DFT results

Crystal; Space group; Theory; Result
Hf4Ru3Cu; Pmmm, No. 47; r²SCAN; "DOS at EF with SOC 0.45 per eV per atom; cohesive energy per atom with spin-orbit coupling (SOC) 6.45 eV per atom"
Zr5Mn4Ir; P4/mmm, No. 123; r²SCAN; "DOS at EF with SOC 0.84 per eV per atom; cohesive energy per atom with spin-orbit coupling (SOC) 4.91 eV per atom"
CaPt3Al6; P21/m; r²SCAN; "DOS at EF with SOC 0.28 per eV per atom; cohesive energy per atom with spin-orbit coupling (SOC) 4.81 eV per atom"
Ta2WMn; Fm-3m, No. 225; r²SCAN; "DOS at EF with SOC 0.52 per eV per atom; cohesive energy per atom with spin-orbit coupling (SOC) 6.49 eV per atom"
PdPt4InGe; P4/mmm, No. 123; r²SCAN; DOS at EF with SOC 0.37 per eV per atom
Mg2Ir2Zn; Immm, No. 71; r²SCAN; "DOS at EF with SOC 0.52 per eV per atom; cohesive energy per atom with spin-orbit coupling (SOC) 3.85 eV per atom"
FeCo2Pt; I-4m2, No. 119; r²SCAN; "DOS at EF with SOC 0.73 per eV per atom; cohesive energy per atom with spin-orbit coupling (SOC) 4.89 eV per atom"
Pb4PuTe5; I4/mmm, No. 139; r2SCAN+rVV10; DOS at EF with SOC 0.72 per eV per atom
AcRuSbO; P4/nmm; r²SCAN; DOS at EF with SOC 0.24 per eV per atom
PdAuBi; I4mm; r²SCAN; DOS at EF with SOC 0.35 per eV per atom
LaYBiTe; R3m, No. 160; r2SCAN+rVV10; DOS at EF with SOC 0.43 per eV per atom
Eu2IrGa3; P63/mmc, No. 194; r²SCAN; DOS at EF with SOC 0.99 per eV per atom
HfRuSb; F-43m, No. 216; r²SCAN; DOS at EF with SOC 1.15 per eV per atom
La2Pt3Ge; Pmm2, No. 25; r²SCAN; DOS at EF with SOC 0.50 per eV per atom
NbAu; Cmme, No. 67; r²SCAN; DOS at EF with SOC 0.63 per eV per atom
BaAu2BiSb; P21/m, No. 11; r2SCAN+rVV10; DOS at EF with SOC 0.32 per eV per atom
Pt5Cu7; C222, No. 21; r²SCAN; "DOS at EF with SOC 0.36 per eV per atom; cohesive energy per atom with spin-orbit coupling (SOC) 4.56 eV per atom"
NiIr2Zn3; Cmmm, No. 65; r²SCAN; "DOS at EF with SOC 0.49 per eV per atom; cohesive energy per atom with spin-orbit coupling (SOC) 3.84 eV per atom"
HfTaIr; Pmmn, No. 59; r²SCAN; "DOS at EF with SOC 0.62 per eV per atom; cohesive energy per atom with spin-orbit coupling (SOC) 7.30 eV per atom"
MnNi14Sb; P4/mmm, No. 123; r²SCAN; DOS at EF with SOC 1.16 per eV per atom
Pt4GaBi5; C2/m, No. 12; r²SCAN; DOS at EF with SOC 0.46 per eV per atom
Ba2CuAu6Si; R-3m, No. 166; r²SCAN; DOS at EF with SOC 0.46 per eV per atom
Ce3Pt5Si; Imma; r²SCAN; DOS at EF with SOC 1.11 per eV per atom
Ba3LaTe4; Cmmm, No. 65; r2SCAN+rVV10; DOS at EF with SOC 0.32 per eV per atom
Ce2ReAl3; P63/mmc; r²SCAN; DOS at EF with SOC 0.81 per eV per atom
double perovskite Sr2GdIrO6; -; r²SCAN; DOS at EF with SOC 0.23 per eV per atom
Zr5TaRh6; C2/m, No. 12; r²SCAN; "DOS at EF with SOC 0.45 per eV per atom; cohesive energy per atom with spin-orbit coupling (SOC) 6.41 eV per atom"
YAu4; I4/m, No. 87; r²SCAN; DOS at EF with SOC 0.29 per eV per atom
La6PtIn3; Pnnm, No. 58; r²SCAN; DOS at EF with SOC 0.85 per eV per atom
HfTcRhSn; F-43m, No. 216; r²SCAN; DOS at EF with SOC 0.03 per eV per atom
MnAu14In; Amm2, No. 38; r²SCAN; DOS at EF with SOC 0.30 per eV per atom
Na2HfReO6; I4/m, No. 87; r²SCAN; DOS at EF with SOC 0.24 per eV per atom